Calculated properties

crystal; symmetry; system; theory; near-Fermi-level density of states (DOS, window half-width ≈ 0.4 eV) [states/eV per atom]
titanium niobium germanide TiNbGe; P-62m; neutral vacancy on the Ge sublattice (V_Ge) (6-fold site), cell size N_atoms = 27; SOGGA; 0.603